r²SCAN+rVV10 with HSE06 band edges predicts that interstitial O in PdSeO3 (space group P21/m) (remark: further charges may be stable) has a transition level above valence band (-1/-2) of 1.75 eV and a transition level below conduction band (-1/-2) of 1.09 eV.
r²SCAN+rVV10 with HSE06 band edges predicts that magnesium replacing indium in ordered In<sub>0.875</sub>Ga<sub>0.125</sub>P (space group F-43m, #216) (24g site at (0.0, 0.25, 0.25)) has a transition level above valence band (0/-1) of 0.05 eV and a transition level below conduction band (0/-1) of 1.36 eV.
r²SCAN with HSE06 band edges gives aluminum replacing zinc in Ba1 F1 P1 Zn1 (space group P4/nmm, #129) (remark: further charges may be stable) a transition level above valence band (+1/0) of 1.21 eV and a transition level below conduction band (+1/0) of 0.01 eV.
HSE gives carbon replacing arsenic in ordered Ga<sub>0.25</sub>Al<sub>0.75</sub>As (space group P-43m, #215) a transition level above valence band (0/-1) of 0.07 eV and a transition level below conduction band (0/-1) of 1.82 eV.
PBE0 gives a defect pair of hafnium replacing zirconium and an oxygen-site vacancy in monoclinic ZrO<sub>2</sub> (remark: at or just beyond a band edge in HSE06) a transition level above valence band (-1/-2) of 5.69 eV and a transition level below conduction band (-1/-2) of 0.28 eV.
r²SCAN with HSE06 band edges gives a barium-on-silver antisite in Ag1 Ba1 S3 Sc1 (space group Pnma, #62) a transition level above valence band (+1/0) of 1.84 eV and a transition level below conduction band (+1/0) of 0.04 eV.
HSE gives an oxygen-on-sulfur antisite in Dy2 O1 S2 (space group Pnma, #62) (direct coordinates 0.4 0.25 0.01, Wyckoff symbol 4c) (remark: 4f levels left out) a transition level above valence band (+1/0) of 0.00 eV and a transition level below conduction band (+1/0) of 3.13 eV.
HSE gives magnesium replacing indium in As1 Hg1 In1 Se1 (space group R3m, #160) a transition level above valence band (0/-1) of 0.02 eV and a transition level below conduction band (0/-1) of 0.18 eV.
HSE gives an oxygen-site vacancy in C<sub>8</sub>H<sub>7</sub>KO<sub>2</sub>S (space group P2<sub>1</sub>/c, #14) a transition level above valence band (+2/+1) of 0.39 eV, a transition level below conduction band (+2/+1) of 3.92 eV, a transition level above valence band (+1/0) of 1.80 eV, a transition level below conduction band (+1/0) of 2.51 eV, a transition level above valence band (0/-1) of 3.63 eV and a transition level below conduction band (0/-1) of 0.68 eV.
r²SCAN with HSE06 band edges predicts that a sulfur-on-zinc antisite in ordered ZnSe<sub>0.5</sub>S<sub>0.5</sub> (space group P3m1, #156) (on the 1b lattice site, (x, y, z) = (1/3, 2/3, 0.48)) (remark: further charges may be stable) has a transition level above valence band (-1/-2) of 1.89 eV and a transition level below conduction band (-1/-2) of 0.77 eV.
HSE predicts that an iridium-site vacancy in Ir1 P1 Te1 (space group Pbca, #61) (remark: further charges may be stable) has a transition level above valence band (+3/+2) of 0.04 eV, a transition level below conduction band (+3/+2) of 1.49 eV, a transition level above valence band (+2/+1) of 0.22 eV, a transition level below conduction band (+2/+1) of 1.31 eV, a transition level above valence band (+1/0) of 0.37 eV and a transition level below conduction band (+1/0) of 1.16 eV.
HSE gives carbon replacing phosphorus in In2 P2 Sr1 (space group P6<sub>3</sub>/mmc, #194) a transition level above valence band (0/-1) of 0.01 eV and a transition level below conduction band (0/-1) of 1.01 eV.